Computed values

[DFT (r2SCAN)] Ir (iridium) [Fm-3m, No. 225], Ti_Ir-H_i pair, 2.04 Å pair in a 108-site cell, 4 host atoms common to both first shells, H–Ir coordination number 5: shortest H-Ir distance = 1.93 Å